{"compound": "bare Mo(110)", "system": "MoCl5 adsorbed on a full inhibitor layer of trichloro(propyl)silane (bound by Si(nPr)Cl3 → SiC3H7* + 3 Cl*; 2.0 per nm²), 1.54 nm² cell, gas at 10 Pa", "method": "transition-state theory on rev-vdW-DF2//r²SCAN+rVV10", "remark": "not checked against measurements; the inhibitors move aside, over an unknown barrier; with estimated vibrations", "log10(equilibrium coverage) of the molecularly adsorbed species at 400 °C, as a fraction of sites and with reactions neglected": -2.1}
{"compound": "bare Cu(111)", "system": "bis(ethylcyclopentadienyl)ruthenium adsorbed on a full inhibitor layer of butylphosphonic acid (bound by BuPO3H2 → PC4H10O3* + ½ H2; 5.4 per nm²), less one molecule per cell,, 1.48 nm² cell, gas at 10 Pa", "method": "transition-state theory on rev-vdW-DF2//r²SCAN+rVV10", "remark": "not checked against measurements; the reference layer relaxed to a lower form; with estimated vibrations", "log10(equilibrium coverage) of the molecularly adsorbed species at 250 °C, as a fraction of sites and with reactions neglected": -11.0}
{"compound": "methylated amorphous SiO2 with 2.8 Si-CH3/nm² and 1.4 OH/nm² (model of SiOCH)", "system": "bis(ethylcyclopentadienyl)ruthenium adsorbed on a full inhibitor layer of benzoic acid (bound by PhCOOH + OH* → C7H5O2* + H2O; 0.7 per nm²), surface cell area 1.45 nm², p = 10 Pa", "method": "transition-state theory on rev-vdW-DF2//r²SCAN+rVV10", "remark": "not checked against measurements; one patch of a glass that a learned potential made; the slab may have a lower form; with estimated vibrations", "log10(equilibrium coverage) of the molecularly adsorbed species at 250 °C, as a fraction of sites and with reactions neglected": -8.0}
{"compound": "amorphous HfO2 with 6.7 OH/nm²", "system": "tricarbonyl(trimethylenemethane)ruthenium adsorbed, surface cell area 1.19 nm², p = 10 Pa", "method": "transition-state theory on rev-vdW-DF2//r²SCAN+rVV10", "remark": "not checked against measurements; one patch of a glass that a learned potential made", "log10(equilibrium coverage) of the molecularly adsorbed species at 250 °C, as a fraction of sites and with reactions neglected": -7.3}
{"compound": "bare Ru(0001) slab", "system": "(cyclopentadienyl)tris(dimethylamido)hafnium adsorbed on a full inhibitor layer of benzenethiol (bound by PhSH → C6H5* + S* + ½ H2; 1.9 per nm²), surface cell area 1.57 nm², p = 10 Pa", "method": "transition-state theory on optB88-vdW//r²SCAN+rVV10", "remark": "not checked against measurements; with estimated vibrations", "log10(equilibrium coverage) of the molecularly adsorbed species at 250 °C, as a fraction of sites and with reactions neglected": -5.8}
{"compound": "amorphous Ta2O5 with 4.7 OH per nm²", "system": "tetrakis(dimethylamido)hafnium adsorbed on a full inhibitor layer of bis(dimethylamino)dimethylsilane (bound by SiMe2(NMe2)2 + H* → SiC4H12N* + C2H7N; 3.1 per nm²), less one molecule per cell,, 1.27 nm² cell, gas at 10 Pa", "method": "transition-state theory on ωB97M-V//r²SCAN+rVV10", "remark": "not checked against measurements; one patch of a glass that a learned potential made; the slab has a lower form; with estimated vibrations", "log10(equilibrium coverage) of the molecularly adsorbed species at 250 °C, as a fraction of sites and with reactions neglected": -6.1}
{"compound": "amorphous Al2O3 with 7.2 OH/nm²", "system": "dicarbonyl(methylcyclopentadienyl)(nitrosyl)molybdenum adsorbed on a full inhibitor layer of (dimethylamino)trimethylsilane (bound by SiMe3(NMe2) + H* → SiC3H9* + C2H7N; 2.7 per nm²), surface cell area 1.11 nm², p = 10 Pa", "method": "transition-state theory on HSE06-D3(BJ)//r²SCAN+rVV10", "remark": "not checked against measurements; one patch of a glass that a learned potential made; the slab has a lower form; with estimated vibrations", "log10(equilibrium coverage) of the molecularly adsorbed species at 250 °C, as a fraction of sites and with reactions neglected": -7.0}
{"compound": "AlN(0001), with NH2 on three in four of the top Al atoms and NH3 on the rest", "system": "dichlorobis(cyclopentadienyl)hafnium adsorbed, 1.00 nm² cell, gas at 10 Pa", "method": "transition-state theory on r²SCAN+rVV10", "remark": "not checked against measurements; the polar slab has an unscreened field", "log10(equilibrium coverage) of the molecularly adsorbed species at 250 °C, as a fraction of sites and with reactions neglected": -7.3}
{"compound": "bare W(110) slab", "system": "methoxo(methyl)bis(methylcyclopentadienyl)hafnium adsorbed on a full inhibitor layer of butanal (bound by butanal → C4H7O* + ½ H2; 4.0 per nm²), surface cell area 1.48 nm², p = 10 Pa", "method": "transition-state theory on r²SCAN+rVV10", "remark": "not checked against measurements; with estimated vibrations", "log10(equilibrium coverage) of the molecularly adsorbed species at 250 °C, as a fraction of sites and with reactions neglected": -8.3}
{"compound": "amorphous InGaZnO4 with 6.9 OH/nm²", "system": "MoO2Cl2 adsorbed on a full inhibitor layer of butanethiol (bound by BuSH + OH* → C4H9S* + H2O; 5.2 per nm²), surface cell area 1.16 nm², p = 10 Pa", "method": "transition-state theory on HSE06-D3(BJ)//r²SCAN+rVV10", "remark": "not checked against measurements; one patch of a glass that a learned potential made; the slab has a lower form; with estimated vibrations", "log10(equilibrium coverage) of the molecularly adsorbed species at 400 °C, as a fraction of sites and with reactions neglected": -9.6}
{"compound": "Cu2O(100) with 5.6 bridging OH per nm² (a model of copper's native oxide)", "system": "bis(tert-butylimido)bis(dimethylamido)molybdenum adsorbed, 1.43 nm² cell, gas at 10 Pa", "method": "transition-state theory on r²SCAN+rVV10", "remark": "not checked against measurements", "log10(equilibrium coverage) of the molecularly adsorbed species at 250 °C, as a fraction of sites and with reactions neglected": -4.7}
{"compound": "bare Pt(111) slab", "system": "MoO2Cl2 adsorbed, surface cell area 1.07 nm², p = 10 Pa", "method": "transition-state theory on rev-vdW-DF2//r²SCAN+rVV10", "remark": "this method missed its lab check on desorption; its electronic state is in doubt; the adsorbed molecule has a nearly broken bond", "log10(equilibrium coverage) of the molecularly adsorbed species at 250 °C, as a fraction of sites and with reactions neglected": -2.9}
{"compound": "amorphous Si3N4 with 4.3 NH2 and 4.3 NH per nm², carrying the product of N-H* + Ru(EtCp)2 → N-Ru(EtCp)* + EtCpH", "system": "H2 adsorbed, surface cell area 1.16 nm², p = 10 Pa", "method": "transition-state theory on optB88-vdW//r²SCAN+rVV10", "remark": "not checked against measurements; one patch of a glass that a learned potential made; the precursor's own reaction is doubtful; the slab has a lower form", "log10(equilibrium coverage) of the molecularly adsorbed species at 250 °C, as a fraction of sites and with reactions neglected": -7.4}
{"compound": "dimerized Si(100)-(2×1) surface saturated with one H atom per dimer atom", "system": "pyridine adsorbed, surface cell area 1.18 nm², p = 10 Pa", "method": "transition-state theory on r²SCAN+rVV10", "remark": "not checked against measurements", "log10(equilibrium coverage) of the molecularly adsorbed species at 250 °C, as a fraction of sites and with reactions neglected": -9.5}
{"compound": "clean C54-TiSi2(001) surface", "system": "HfCl4 adsorbed on a full inhibitor layer of ethanol (bound by EtOH → C2H5O* + H*; 5.1 per nm²), surface cell area 1.57 nm², p = 10 Pa", "method": "transition-state theory on r²SCAN+rVV10", "remark": "not checked against measurements; the slab has a lower form; with estimated vibrations", "log10(equilibrium coverage) of the molecularly adsorbed species at 250 °C, as a fraction of sites and with reactions neglected": -10.1}
{"compound": "w-CoO(0001) with a bridging OH density of 5.7 × 10¹⁴ cm⁻² (Co native oxide model)", "system": "butanethiol adsorbed, surface cell area 1.40 nm², p = 10 Pa", "method": "transition-state theory on rev-vdW-DF2//r²SCAN+rVV10", "remark": "not checked against measurements; includes a rearrangement of the surface; this method nearly closes the oxide's gap", "log10(equilibrium coverage) of the molecularly adsorbed species at 250 °C, as a fraction of sites and with reactions neglected": -3.4}
{"compound": "bare TiN(100) surface", "system": "MoCl5 adsorbed on a full inhibitor layer of 3-hexyne (bound by hexyne → C6H9* + ½ H2; 2.8 per nm²), surface cell area 1.78 nm², p = 10 Pa", "method": "transition-state theory on optB88-vdW//r²SCAN+rVV10", "remark": "not checked against measurements; with estimated vibrations", "log10(equilibrium coverage) of the molecularly adsorbed species at 400 °C, as a fraction of sites and with reactions neglected": 0.0}
{"compound": "hydroxylated monoclinic ZrO2 (-111) surface with a bridging OH density of 4.5 nm⁻²", "system": "H2 adsorbed on a full inhibitor layer of acetic acid (bound by AcOH + OH* → C2H3O2* + H2O; 4.5 per nm²), surface cell area 1.33 nm², p = 10 Pa", "method": "transition-state theory on optB88-vdW//r²SCAN+rVV10", "remark": "r2SCAN+rVV10 missed its lab check on layers' densities and losses", "log10(equilibrium coverage) of the molecularly adsorbed species at 250 °C, as a fraction of sites and with reactions neglected": -7.5}